Calculated properties

crystal, space group, case, theory, strain along the (001) plane normal [%]
tetragonal CuCo7, P4/mmm, -1% isotropic strain within the (001) plane, DFT (PBE), 1.237
tetragonal Pb3STe2, I4/mmm, +1.6% isotropic strain within the (001) plane, DFT (r2SCAN), -0.281
tetragonal RuCuAl4, P4/nmm, +1% isotropic strain within the (001) plane, DFT (PBE), -0.970
In4P2AsSb, P-4m2, +0.75% biaxial strain in the (001) plane, DFT (PBEsol), -0.836
Ruddlesden-Popper Sr2SnO4, I4/mmm, -0.5% isotropic strain within the (001) plane, DFT (PBEsol), 0.322
tetragonal SrPbTi2O6, P4/mmm, -0.75% isotropic strain within the (001) plane, DFT (r2SCAN), 0.544
tetragonal EuRu2GaAs, I4mm, -0.75% isotropic strain within the (001) plane, DFT (PBE), 0.834
Ta2W2Mo, I4mm, +2% biaxial strain in the (001) plane, DFT (PBE), -1.523
chalcopyrite AgInSe2, -, +1% isotropic strain within the (001) plane, DFT (PBEsol), -1.511
tetragonal W3MoGe3Si5, P4mm, -1.2% isotropic strain within the (001) plane, DFT (PBEsol), 0.572
tetragonal CaTiO3, I4/mcm, -2.4% biaxial strain in the (001) plane, DFT (r2SCAN), 1.629
tetragonal Cd2SSe, P-4m2, +4.5% isotropic strain within the (001) plane, DFT (PBEsol), -6.988
tetragonal In5N2Sb3, I-4m2, -0.8% isotropic strain within the (001) plane, DFT (PBE), 1.206
InGaN2, P-4m2, +0.5% biaxial strain in the (001) plane, DFT (PBEsol), -0.598
tetragonal W3Ge2Si4, I4/mmm, +0.75% isotropic strain within the (001) plane, DFT (PBEsol), -0.288
tetragonal WMoGeSi3, P4mm, +2.4% isotropic strain within the (001) plane, DFT (PBE), -0.856